First-principles data

| formula | case | method | remark | result |
|---|---|---|---|---|
| Al-doped, O-deficient tetragonal Hf0.5Zr0.5O2 (P42/nmc) with Al on 6.25% of cation sites and compensating vacancies on 1.56% of O sites | in-plane cell vectors of the polar phase's (111) plane scaled by -3% biaxial strain, own orientation of lowest energy, one special quasi-random Hf15Zr15Al2O63 cell | GGA-PBEsol | the same calculation in r2SCAN+rVV10 missed its lab check; the tetragonal cell is distorted, and is tetragonal only on average; functionals disagree widely | mean static permittivity (at fixed strain) 25.7; static permittivity normal to the film (at fixed strain, with its fourfold axis at about 55° to the film's normal) 22.7; lowest principal static permittivity (at fixed strain) 17.7; middle principal static permittivity (at fixed strain) 27.4; highest principal static permittivity (at fixed strain) 32.1 |
| BPSG with an atomic ratio B:P:Si = 3:2:14 (modeled as Si28B6P4O75) | reaction Si-O + NH3 → Si-NH2 + H-O of one molecule with one Si-O bond, one 1.65 Å bond screened for low product energy, nearest neighbours 4 O for the attacked Si and 1 P plus 1 Si for the leaving O, whose bond angle is 137° | r²SCAN on r²SCAN+rVV10 geometries | barely checked against measurements; the glass is a bond-switching model; probably about 0.2 eV too low, to judge by coupled cluster on molecules | transition-state energy (relative to the free gas and the empty glass) 0.84 eV; activation barrier (from the molecule's lowest state beside the bond) 0.90 eV |
| O-site vacancy in 5:1 Ga:Zn amorphous oxide (cation atomic ratio) | 174-atom cell, configuration 3 | HSE06 (relaxed in HSE06) + transition-state theory with r²SCAN prefactors | a learned potential made the glass; not checked against measurements; corrected for the glass's own relaxation | activation energy of the defect's diffusivity (charge +2, 100 to 400 °C) 1.54 eV; log10 of the diffusivity's Arrhenius prefactor in cm²/s (charge +2, 100 to 400 °C) -1.3 |
| a-InGaO (In:Ga = 1:1) | 108 O atoms, no defects, quench #1 | HSE06 on r²SCAN geometries | such values missed their lab check; a learned potential made the glass | mean size of the quadrupole coupling C_Q of ¹⁷O (over all) 4.29 MHz; mean size of the quadrupole coupling C_Q of ¹⁷O (over the 68 bonded to 3 metals) 5.20 MHz; mean size of the quadrupole coupling C_Q of ¹⁷O (over the 40 bonded to 4 metals) 2.74 MHz |